DFT results

Calculations on CoI$_3$ (R$\bar{3}$, no. 148) with r2SCAN+rVV10 yield a unit cell dimension a of 6.641 angstrom, a c of 19.47 angstrom, a density of 5.890 g/cm^3, a mean nearest-neighbor separation of 2.591 angstrom and an average spacing between neighboring layers of 6.489 angstrom.
With DFT (r2SCAN), we obtain for hafnium on the vanadium site (Hf$_{V}$) in NbVO$_5$ (Pnma, no. 62) (site fraction 1/4) a unit cell dimension a of 12.08 angstrom, a unit cell dimension b of 5.618 angstrom, a c of 7.046 angstrom, a mean dopant-site bond length (CN = 4) of 1.920 angstrom and a per-atom volume change ΔV/V$_0$ of 3.550 %.
With DFT (r2SCAN), we obtain for MgZrPdAg (F$\bar{4}$3m, no. 216) a unit cell dimension a of 6.619 angstrom, a density of 7.555 g/cm^3, a mean nearest-neighbor separation of 2.866 angstrom and a shortest nearest-neighbor distance of 2.866 angstrom.
With DFT (r2SCAN), we obtain for Sb substituting for Ta in Ta2AlC MAX phase (P63/mmc) (1 in 16) a unit cell dimension a of 3.087 angstrom, a c of 14.13 angstrom, a mean dopant-site bond length (CN = 3) of 2.641 angstrom and a per-atom volume change ΔV/V$_0$ of 2.108 %.
Calculations on KTl$_2$Br$_3$ (Immm, no. 71) with hybrid DFT (HSE06) yield a unit cell dimension a of 4.757 angstrom, a unit cell dimension b of 6.719 angstrom, a c of 14.30 angstrom, a density of 4.997 g/cm^3, a mean nearest-neighbor separation of 3.344 angstrom and a shortest nearest-neighbor distance of 3.329 angstrom.
Calculations on ZnTe (Pmmn) with hybrid DFT (HSE06) yield a unit cell dimension a of 4.335 angstrom, a unit cell dimension b of 13.35 angstrom, a c of 6.524 angstrom, a density of 5.091 g/cm^3, a mean nearest-neighbor separation of 2.641 angstrom and a shortest nearest-neighbor distance of 2.631 angstrom. Experiment gives ZnTe (zinc blende, F-43m) a density of 5.54 g/cm³.
Calculations on antimony on the selenium site (Sb$_{Se}$) in Cu$_2$PdGeSe$_4$ (I$\bar{4}$2m, no. 121) (site fraction 1/16) with DFT (r2SCAN) yield a unit cell dimension a of 5.705 angstrom, a c of 10.78 angstrom, a mean dopant-site bond length (CN = 4) of 2.585 angstrom and a per-atom volume change ΔV/V$_0$ of 0.941 %.
Calculations on palladium on the copper site (Pd$_{Cu}$) in chalcopyrite CuBS$_2$ (site fraction 1/8) with DFT (r2SCAN) yield a unit cell dimension a of 5.041 angstrom, a c of 8.940 angstrom, a mean dopant-site bond length (CN = 4) of 2.332 angstrom and a per-atom volume change ΔV/V$_0$ of 0.916 %.
With DFT (r2SCAN), we obtain for Al substituting for Zn (site 3 of 4) in Cd3Zn4SSe6 (Cm) (1 in 12) a unit cell dimension a of 13.72 angstrom, a unit cell dimension b of 4.110 angstrom, a c of 12.46 angstrom, a mean dopant-site bond length (CN = 4) of 2.435 angstrom and a per-atom volume change ΔV/V$_0$ of 1.143 %.
With DFT (r2SCAN), we obtain for Ti$_2$CoCu (Fm$\bar{3}$m, no. 225) a unit cell dimension a of 6.003 angstrom, a density of 6.702 g/cm^3, a mean nearest-neighbor separation of 2.599 angstrom and a shortest nearest-neighbor distance of 2.599 angstrom.
Calculations on Cd$_7$ZnSe$_5$Te$_3$ (P3m1, no. 156) with hybrid DFT (HSE06) yield a unit cell dimension a of 4.416 angstrom and a c of 28.96 angstrom.
With DFT (r2SCAN), we obtain for W substituting for Mo in Mo6GaSi (Pm-3) (1 in 24) a unit cell dimension a of 4.913 angstrom, a mean dopant-site bond length (CN = 14) of 2.854 angstrom and a per-atom volume change ΔV/V$_0$ of 0.070 %.
Calculations on ZrSbSe (Immm, no. 71) with DFT-PBEsol yield a unit cell dimension a of 3.752 angstrom, a unit cell dimension b of 5.609 angstrom, a c of 12.89 angstrom, a density of 7.149 g/cm^3, a mean nearest-neighbor separation of 2.718 angstrom and a shortest nearest-neighbor distance of 2.715 angstrom.
With DFT (r2SCAN), we obtain for BaMg$_2$Ag$_4$Zn (R$\bar{3}$m, no. 166) a unit cell dimension a of 4.642 angstrom and a c of 29.16 angstrom.
With DFT (r2SCAN), we obtain for RuRh$_3$ (P6$_3$/mmc, no. 194) a unit cell dimension a of 5.409 angstrom, a c of 4.319 angstrom, a density of 12.44 g/cm^3, a mean nearest-neighbor separation of 2.662 angstrom and a shortest nearest-neighbor distance of 2.662 angstrom.
Calculations on chlorine on the oxygen site (Cl$_{O}$) (next to 5 Li and 1 Ru) in Li$_3$RuO$_4$ (P2/c, no. 13) (site fraction 1/16) with hybrid DFT (HSE06) yield a unit cell dimension a of 5.205 angstrom, a unit cell dimension b of 5.959 angstrom, a c of 5.159 angstrom, a mean dopant-site bond length (CN = 6) of 2.319 angstrom and a per-atom volume change ΔV/V$_0$ of 5.795 %.
With DFT (r2SCAN), we obtain for rhodium on the niobium site (Rh$_{Nb}$) in Nb$_3$Se$_4$ (P6$_3$/m, no. 176) (site fraction 1/12) a unit cell dimension a of 10.12 angstrom, a c of 3.491 angstrom, a mean dopant-site bond length (CN = 8) of 2.740 angstrom and a per-atom volume change ΔV/V$_0$ of 0.448 %.
Calculations on α-cristobalite SiO2 (P41212) with DFT (r2SCAN) yield a unit cell dimension a of 4.984 angstrom and a c of 6.926 angstrom. In the lab, it shows a = 4.973, c = 6.926 Å (α-cristobalite).
Calculations on silver on the tantalum site (Ag$_{Ta}$) in TaS$_2$ (R$\bar{3}$m, no. 166) (site fraction 1/8) with r2SCAN+D3(BJ) yield a unit cell dimension a of 3.423 angstrom, a c of 35.51 angstrom, a mean dopant-site bond length (CN = 6) of 2.555 angstrom and a per-atom volume change ΔV/V$_0$ of 2.135 %.
With DFT (r2SCAN), we obtain for lutetium on the cerium site (Lu$_{Ce}$) in CeNi$_2$Al$_3$ (P6/mmm, no. 191) (site fraction 1/6) a unit cell dimension a of 5.242 angstrom, a c of 4.004 angstrom, a mean dopant-site bond length (CN = 18) of 3.186 angstrom and a per-atom volume change ΔV/V$_0$ of -0.742 %.
Calculations on Sc$_2$TiGa$_9$ (P4/mmm, no. 123) with DFT (r2SCAN) yield a unit cell dimension a of 4.039 angstrom and a c of 12.06 angstrom.
Calculations on magnesium on the indium site (Mg$_{In}$) in AgInSe$_2$ (R$\bar{3}$m, no. 166) (site fraction 1/7) with DFT (r2SCAN) yield a unit cell dimension a of 3.957 angstrom, a c of 19.74 angstrom, a mean dopant-site bond length (CN = 6) of 2.776 angstrom and a per-atom volume change ΔV/V$_0$ of -1.099 %.
Calculations on BaMg$_2$LaCo (P4/mmm, no. 123) with DFT (r2SCAN) yield a unit cell dimension a of 5.343 angstrom and a c of 4.997 angstrom.
Calculations on arsenic on the sulfur site (As$_{S}$) (next to 1 Hf and 2 Ti) in HfTi$_2$SnS$_8$ (C2/m, no. 12) (site fraction 1/32) with DFT (r2SCAN) yield a unit cell dimension a of 12.47 angstrom, a unit cell dimension b of 6.990 angstrom, a c of 7.366 angstrom, a mean dopant-site bond length (CN = 3) of 2.620 angstrom and a per-atom volume change ΔV/V$_0$ of 0.047 %.
Calculations on Sc$_2$Rh$_5$AlB$_2$ (P4/mbm, no. 127) with DFT (r2SCAN) yield a unit cell dimension a of 9.292 angstrom and a c of 3.027 angstrom.
Calculations on TiPd$_2$ (I4mm, no. 107) with DFT (r2SCAN) yield a unit cell dimension a of 9.743 angstrom and a c of 8.662 angstrom.
Calculations on InAlS$_3$ (R3c, no. 161) with DFT (r2SCAN) yield a unit cell dimension a of 6.321 angstrom, a c of 16.90 angstrom, a density of 4.054 g/cm^3, a mean nearest-neighbor separation of 2.424 angstrom and an average distance from In to its 6 nearest neighbors of 2.616 angstrom.
With DFT (r2SCAN), we obtain for CaMgS$_2$O$_8$ (P$\bar{3}$m1, no. 164) a unit cell dimension a of 5.076 angstrom, a c of 6.597 angstrom, a density of 2.894 g/cm^3, a mean nearest-neighbor separation of 1.601 angstrom and an average distance from S to its 4 nearest neighbors of 1.470 angstrom.
Calculations on nickel on the silicon site (Ni$_{Si}$) (next to 3 Co, 3 Mo, 1 Ru and 3 Si) in Mo$_3$RuCo$_2$Si$_3$ (P3m1, no. 156) (site fraction 1/12) with DFT (r2SCAN) yield a unit cell dimension a of 3.939 angstrom, a c of 9.895 angstrom, a mean dopant-site bond length (CN = 10) of 2.624 angstrom and a per-atom volume change ΔV/V$_0$ of -0.311 %.
With DFT-PBEsol, we obtain for aluminum on the tin site (Al$_{Sn}$) in URuSn (P31m, no. 157) (site fraction 1/9) a unit cell dimension a of 7.168 angstrom, a c of 3.972 angstrom, a mean dopant-site bond length (CN = 4) of 2.599 angstrom and a per-atom volume change ΔV/V$_0$ of -1.009 %.
With DFT (r2SCAN), we obtain for silver on the zinc site (Ag$_{Zn}$) (site 2 of 3) in Ba$_2$Au$_3$Zn$_4$Sn (C222, no. 21) (site fraction 1/12) a unit cell dimension a of 6.540 angstrom, a unit cell dimension b of 6.557 angstrom, a c of 10.90 angstrom, a mean dopant-site bond length (CN = 4) of 2.790 angstrom and a per-atom volume change ΔV/V$_0$ of 0.621 %.
With DFT (r2SCAN), we obtain for MgRh$_4$Ge$_6$ (I$\bar{4}$2m, no. 121) a unit cell dimension a of 6.437 angstrom and a c of 9.055 angstrom.